DFT results

monoclinic ZrO2 [P21/c], N on O's site next to interstitial H, charge -1, spin 1/2, on the O site with 3 Zr at a mean 2.09 Å, about C1 symmetry, nucleus: Zr with 7 O at 2.03 to 2.30 Å, 3.97 Å from the atom with the most spin by hybrid DFT (HSE06) (remark: not checked against measurements; this charge is never the stable one) => ⁹¹Zr quadrupole coupling constant CQ -28.5 MHz, ηQ 0.56
HZO [Pc], germanium replacing hafnium (Ge_Hf), polar orthorhombic phase, Hf and Zr in alternate (001) planes, charge +1, spin 1/2, about C1 symmetry, nucleus: Zr with 7 O at 2.01 to 2.39 Å, 2.39 Å from the atom with the most spin by hybrid DFT (HSE06) => ⁹¹Zr quadrupole coupling constant CQ -51.7 MHz, ηQ 0.37, net unpaired spin inside the atomic Voronoi polyhedron -0.006 electrons, s contribution to the site's PAW-sphere spin magnetisation -0.001 electrons, integrated d spin density inside the atomic PAW sphere -0.004 electrons
zirconium silicate [I41/amd], zirconium-site vacancy (V_Zr), charge -3, spin 1/2, about Cs symmetry, nucleus: Zr with 8 O at 1.97 to 2.38 Å, 2.37 Å from the atom with the most spin by r2SCAN on HSE06 geometries (remark: this charge is never the stable one; the state is in doubt) => ⁹¹Zr quadrupole coupling constant CQ -43.4 MHz, net unpaired spin inside the atomic Voronoi polyhedron -0.010 electrons